At the DFT (PBEsol) level, tetragonal cesium superoxide shows a lowest zone-centre optic mode frequency (negative when imaginary) of 129.9 cm⁻¹.
According to DFT (PBEsol), CaF2 [Fm-3m] (+0.5% uniaxial strain along [001]) has a lowest zone-centre optic mode frequency (negative when imaginary) of 252.1 cm⁻¹, a directionally averaged lattice thermal conductivity κL at 300 K of 9.293 W m-1 K-1, a lattice thermal conductivity perpendicular to the c axis at 300 K of 9.245 W m-1 K-1, a c-axis component of the lattice thermal conductivity tensor at 300 K of 9.390 W m-1 K-1 and a direction-averaged lattice contribution to the thermal conductivity at 300 K with every element isotopically pure of 9.338 W m-1 K-1. In experiments on unstrained CaF2 (Fm-3m), the thermal conductivity is 10 W/(m K) (300 K). In experiments on unstrained CaF2 (fluorite, Fm-3m), the thermal conductivity is 10 W/(m K) (273 K) and the thermal conductivity is 9.7 W/(m K) (300 K).
According to DFT (PBEsol), cubic gallium arsenide ((111) plane strained biaxially by -3%) has a lowest zone-centre optic mode frequency (negative when imaginary) of 276.7 cm⁻¹, a directionally averaged lattice thermal conductivity κL at 300 K of 38.99 W m-1 K-1, a lattice thermal conductivity perpendicular to the c axis at 300 K of 38.77 W m-1 K-1, a c-axis component of the lattice thermal conductivity tensor at 300 K of 39.42 W m-1 K-1 and a direction-averaged lattice contribution to the thermal conductivity at 300 K with every element isotopically pure of 40.01 W m-1 K-1. As measured, unstrained GaAs (F-43m) has a thermal conductivity of 0.46 W/(cm K) (high resistivity) and a thermal conductivity of 46 W/(m K) (typical value). As measured, unstrained GaAs (zincblende, F-43m) has a thermal conductivity of 0.45 W/(cm K) (300 K).
At the DFT (PBEsol) level, In2GaN3 [P-3m1] ((0001) plane strained biaxially by +2%) shows a lowest zone-centre optic mode frequency (negative when imaginary) of 75.18 cm⁻¹.